DFT results

Formula & System & Method & Remark & Result \\
\hline
CCHCCC on the Al/Ru-terminated (110) surface of RuAl & - & rev-vdW-DF2 & - & adsorbate net charge from Bader charge analysis -1.85 e; ΔΦ$_{ads}$ at an area of 1.01 nm² per adsorbate -0.20 eV; harmonic ν$_{max}$ of the adsorbate 3034 cm^-1 \\
NO/Ir(111) precovered with hfac at a density of 1.9 nm⁻² & 1.61 nm² cell, hfac: hexafluoroacetylacetonate & rev-vdW-DF2 & - & adsorbate net charge from Bader charge analysis -0.47 e; adsorption-induced work function change 0.01 eV; harmonic ν$_{max}$ of the adsorbate 1474 cm^-1 \\
HCO adsorbed on Ru(0001) with a precoverage of 2.9 CH$_2$CHCH$_2$ nm⁻² & 1.02 nm² surface supercell & rev-vdW-DF2 & an adsorbed state may be short-lived & adsorbate net charge from Bader charge analysis -0.67 e; adsorption-induced work function change 0.14 eV; harmonic ν$_{max}$ of the adsorbate 2820 cm^-1 \\
adsorbed SiH$_2$I on the mixed Co/Si-terminated (100) surface of CoSi with an ethylcyclopentadienyl (EtCp) precoverage of 1.9 per nm² & 1.56 nm² surface supercell & rev-vdW-DF2 & - & adsorbate net charge from Bader charge analysis -0.05 e; adsorption-induced work function change 0.09 eV; harmonic ν$_{max}$ of the adsorbate 2133 cm^-1 \\